First-principles data

Task: estimate the DD-RSH-CAM result for Si on Te's site in trigonal Te [P3121].
Answer: distance from the Si atom to its nearest neighbour, Te (charge -2) 2.64 Å and displacement of the Si atom from the lattice site (charge -2) 0.10 Å

Q: What does DD-RSH-CAM give for a silicon-on-molybdenum substitution (Si_Mo) in hexagonal MoTe2?
A: The distance from the Si atom to its nearest neighbour, Te (charge +1) is 2.60 Å, the displacement of the Si atom from the lattice site (charge +1) is 1.17 Å, the distance from the Si atom to its nearest neighbour, Te (charge 0) is 2.60 Å, the displacement of the Si atom from the lattice site (charge 0) is 1.00 Å, the distance from the Si atom to its nearest neighbour, Te (charge -1) is 2.60 Å and the displacement of the Si atom from the lattice site (charge -1) is 0.93 Å.